First-principles data

Pd4InGaAl4 (C2/m) (at 6 GPa) was studied in HISS, where its density of states within about 0.2 eV of the Fermi level equals 0.198 states/eV per atom. Within optB86b-vdW+SOC, L12 Pt$_3$V is found to have a net moment of 0.32 μB per atom. Measurements on Pt3V (Pm-3m) find a saturation moment per atom of 0.0253 μB (Cu3Au type, atomically ordered). Within DFT (PBEsol), Al$_2$BaSiSe$_6$ (P1) is found to have a volume of 25.7 Å³ per atom. Within HSE06 hybrid DFT, Lu$_3$MgO (Pm$\bar{3}$m) is found to have a bulk modulus of 75 GPa. Zn$_2$OS (I$\bar{4}$2d) was studied in BEEF-vdW, where its theoretical band gap equals 1.22 eV. As measured, ZnO0.5S0.5 (alloy) has a band gap of 2.6 eV (films by pulsed laser deposition and ALD). Nb$_2$TiC$_2$ (Immm) was studied in MACE-MPA-0 (machine-learned potential), where its bulk modulus equals 191 GPa. ScAlN2 (P3m1) (-2.4% biaxial strain in the (0001) plane) was studied in DFT (PBEsol), where its volume equals 12.0 Å³ per atom. YCa$_2$S$_3$ (P$\bar{3}$m1) (under uniaxial strain of +3% in the [0001] direction) was studied in DFT (PBEsol), where its volume equals 21.7 Å³ per atom. Within r2SCAN meta-GGA, AlNi$_2$Zr$_2$Sb (I$\bar{4}$2d) is found to have a volume of 18.2 Å³ per atom. Cs2NaIrCl6 (Fm-3m) was studied in DFT-LDA (remark: doubtful: it includes the strain energy of another functional's geometry), where its energy of formation equals -1.59 eV per atom. AlCs$_2$Cl$_5$ (P4/mmm) was studied in PBEsol+D3(BJ), where its shear modulus (Hill average) equals 12.26 GPa, its Young's modulus (Hill average) equals 30.22 GPa, its elastic constant C11 equals 34.21 GPa, its elastic constant C12 equals 2.24 GPa and its elastic constant C13 equals 12.63 GPa. Within DFT (PBEsol), AlPt$_2$TiSr (I$\bar{4}$m2) is found to have a density of states within about 0.2 eV of the Fermi level of 1.040 states/eV per atom, a shear modulus (Hill average) of 30.07 GPa, a Young's modulus (Hill average) of 82.67 GPa, an elastic constant C11 of 127.9 GPa, an elastic constant C12 of 97.25 GPa and an elastic constant C13 of 94.49 GPa. Cu2CdGeSe3Te (Cm) (-1% uniaxial strain along [010]) was studied in DFT (PBEsol), where its energy relative to the unstrained cell equals 0.461 meV/atom and its uniaxial stress, positive in tension equals -0.632 GPa. Within DFT (PBEsol), GaNaSe$_2$ (I4/mcm) is found to have a static permittivity of 14.1. Within DFT (PBEsol), Sc$_2$PBi (P6$_3$/mmc) (biaxially strained by +1.5% in the (11$\bar{2}$0) plane) is found to have a density of states within about 0.2 eV of the Fermi level of 0.649 states/eV per atom, an energy relative to the unstrained cell of 1.505 meV/atom and a mean in-plane stress, positive in tension of 1.041 GPa. Ag$_2$Rb$_2$SeTe (P$\bar{6}$m2) was studied in HSE06 hybrid DFT (remark: without LO-TO splitting), where its top optical phonon equals 154 cm⁻¹. Within r2SCAN meta-GGA, Al$_3$NiMn$_2$ (P4/mmm) (remark: doubtful) is found to have a shear modulus (Hill average) of 88.04 GPa, a Young's modulus (Hill average) of 212.9 GPa, an elastic constant C11 of 242.0 GPa, an elastic constant C12 of 34.98 GPa, an elastic constant C13 of 96.60 GPa and an elastic constant C33 of 160.9 GPa. Within PET-OMAD-S (machine-learned potential), Li$_5$NaCl$_3$Br$_3$ (P1) is found to have an energy of formation of -1.72 eV per atom. Within TM, Sc2TiB6 (P6/mmm) is found to have a density of states within about 0.2 eV of the Fermi level of 0.265 states/eV per atom. Co$_4$Fe$_3$Ge (P4/mmm) (under 8 GPa) was studied in LDA (VWN), where its density of states within about 0.2 eV of the Fermi level equals 0.942 states/eV per atom, its spin polarisation near the Fermi level equals -58.76 % and its largest spin moment on one atom equals 2.715 μB. CsKOsO4 (I-4) was studied in r²SCAN+D3(BJ)-ATM, where its mean electron mass equals 3.61 electron masses. ZnCrO3 (R-3) was studied in r2SCAN meta-GGA (remark: without LO-TO splitting), where its top optical phonon equals 641 cm⁻¹. Al$_2$PdRu (P4/mmm) was studied in HSE06 hybrid DFT, where its density of states within about 0.4 eV of the Fermi level equals 0.157 states/eV per atom. Al$_3$InP$_2$As$_2$ (Cm) was studied in PBEsol+D3(BJ) (remark: doubtful: it includes the strain energy of another functional's geometry), where its energy of formation equals -0.35 eV per atom.